## Ir1 O6 Pd1 Sr3 in C2/c
DFT-r2SCAN results
B_0: 111 GPa

## Ba3Bi2InO9 in P-3m1
DFT-r2SCAN results
B_0: 129 GPa

## Co2 Y1 in P6/mmm
DFT-r2SCAN results
B_0: 107 GPa

## La2 Zn17 in R-3m
DFT-r2SCAN results
B_0: 88 GPa

## Ca4ScAg5 in P4/mmm
DFT-r2SCAN results
B_0: 46 GPa

## MgIr3(SO4)6 in R3
DFT-r2SCAN results
B_0: 67 GPa

## Bi4 La3 Y1 in Cmmm
r2SCAN+rVV10 results
B_0: 54 GPa

## Ga3 Ta5 in I4/mcm
DFT-r2SCAN results
B_0: 196 GPa

## Ag2 Co1 Cu1 O4 in P2/m
r2SCAN+U results
B_0: 170 GPa

## H2 Ta1 in Fm-3m
DFT-r2SCAN results
B_0: 209 GPa

## Cl6 Cu1 Rb2 Rh1 in Fm-3m
DFT-r2SCAN results
B_0: 44 GPa

## P1 S3 Sc4 in Cmmm
DFT-r2SCAN results
B_0: 102 GPa